First-principles data

Within r²SCAN, Ba3Ta6Si4O26 in No. 189 is found to have an electrons per atom (filled shells, Ba 5p) of 5.9, a band centre from the valence band top (filled shells, Ba 5p) of -10.37 eV, an electrons per atom (filled shells, Ta 5d) of 2.3, a band centre from the valence band top (filled shells, Ta 5d) of -3.64 eV, an electrons per atom (filled shells, Si 3p) of 0.9 and a band centre from the valence band top (filled shells, Si 3p) of -4.46 eV.

Within r²SCAN, SrPd4Ga6 in No. 187 is found to have an electrons per atom (filled shells, Pd 4d) of 9.3, a band centre from the Fermi level (filled shells, Pd 4d) of -3.55 eV, an electrons per atom (filled shells, Ga 4s) of 1.2, a band centre from the Fermi level (filled shells, Ga 4s) of -6.30 eV, an electrons per atom (filled shells, Ga 4p) of 2.1 and a band centre from the Fermi level (filled shells, Ga 4p) of -3.52 eV.

Within r2SCAN+rVV10, tin(II) phosphite (SnHPO3) in No. 9 is found to have an electrons per atom (filled shells, P 3p) of 1.5, a band centre from the valence band top (filled shells, P 3p) of -6.39 eV, an electrons per atom (filled shells, O 2p) of 5.0 and a band centre from the valence band top (filled shells, O 2p) of -3.98 eV.

Li2Nb4O11 in No. 12 was studied in r2SCAN+rVV10, where its electrons per atom (filled shells, Nb 4d) equals 2.6, its band centre from the valence band top (filled shells, Nb 4d) equals -3.27 eV, its electrons per atom (filled shells, O 2p) equals 4.8 and its band centre from the valence band top (filled shells, O 2p) equals -2.09 eV.

CaRhO3 in No. 182 was studied in r²SCAN, where its electrons per atom (filled shells, Rh 4d) equals 7.0, its band centre from the Fermi level (filled shells, Rh 4d) equals -3.70 eV, its electrons per atom (filled shells, O 2p) equals 5.0 and its band centre from the Fermi level (filled shells, O 2p) equals -3.58 eV.

C32H22As2N4O2 in No. 2 was studied in r2SCAN+rVV10, where its electrons per atom (filled shells, As 4p) equals 1.9, its band centre from the valence band top (filled shells, As 4p) equals -4.58 eV, its electrons per atom (filled shells, O 2p) equals 4.9, its band centre from the valence band top (filled shells, O 2p) equals -2.28 eV, its electrons per atom (filled shells, N 2p) equals 3.6 and its band centre from the valence band top (filled shells, N 2p) equals -3.16 eV.

Fr3Pu2Cl8 in No. 2 was studied in r2SCAN+U, where its electrons per atom (filled shells, Pu 6d) equals 1.3, its electrons per atom (filled shells, Pu 5f) equals 5.6, its band centre from the valence band top (filled shells, Pu 5f) equals -1.30 eV, its electrons per atom (filled shells, Cl 3p) equals 5.5 and its band centre from the valence band top (filled shells, Cl 3p) equals -4.88 eV.

PbBi2Ta2O9 in No. 63 was studied in r²SCAN, where its electrons per atom (filled shells, Pb 6s) equals 1.9, its band centre from the valence band top (filled shells, Pb 6s) equals -5.19 eV, its electrons per atom (filled shells, Pb 6p) equals 0.8, its band centre from the valence band top (filled shells, Pb 6p) equals -3.56 eV, its electrons per atom (filled shells, Bi 6s) equals 1.8 and its band centre from the valence band top (filled shells, Bi 6s) equals -8.52 eV.